c-BN, substitutional copper impurity at the boron site, charge -1, spin 1/2, about Cs symmetry, nucleus: B with 4 N at 1.51 to 1.59 Å, 2.58 Å from the atom with the most spin, mean of 2 alike, the lower in isotropic coupling's size of 2 such | PBEsol on HSE06 geometries | isotropic ¹¹B hyperfine coupling constant: -2.26 MHz | axial part b of the boron-11 hyperfine tensor (where A∥ = a + 2b): 0.94 MHz | ¹¹B quadrupolar coupling constant C_Q: -0.55 MHz | integrated spin magnetization in the atom's Voronoi volume: 0.003 electrons